Simulation summary

When a two-dimensional (2D) nanosheet of WMoS4 (+2% uniaxial strain in its plane, at right angles to a shortest lattice vector) is calculated with GFN1-xTB (tight binding), the direction-averaged hole mass mh (harmonic mean) is 1.085 m₀, the total energy per atom referenced to zero strain is 3.397 meV/atom and the uniaxial stress (tension positive) is 1.759 N/m.
When gamma-silver sulfoiodide is calculated with r2SCAN, the direction-averaged hole mass mh (harmonic mean) is 1.187 m₀.
We ran optB88-vdW on InCu7O4 [C2/m] (+2.4% biaxial strain in the (001) plane) and found that its direction-averaged hole mass mh (harmonic mean) is 1.231 m₀, its total energy per atom referenced to zero strain is 1.164 meV/atom and its avg. in-plane stress (+ = tension) is 0.659 GPa.
We ran PBEsol on zinc metaphosphate [Cc] (+1% uniaxial strain along [100]) (remark: doubtful) and found that its direction-averaged hole mass mh (harmonic mean) is 5.177 m₀.
When MgZnSc4Se8 [F-43m] is calculated with PBEsol, the direction-averaged hole mass mh (harmonic mean) is 0.329 m₀.
When Lu2TaNbO8 [Immm] is calculated with PBEsol, the direction-averaged hole mass mh (harmonic mean) is 2.334 m₀.
When CdSnO2 [P21/m] (at 3 GPa) is calculated with PBE+D3(BJ) (remark: doubtful: the gap is so narrow that the bands may be inverted), the direction-averaged hole mass mh (harmonic mean) is 0.747 m₀.
We ran PBE on PbFe2HfO6 [R3] (remark: doubtful) and found that its direction-averaged hole mass mh (harmonic mean) is 1.772 m₀.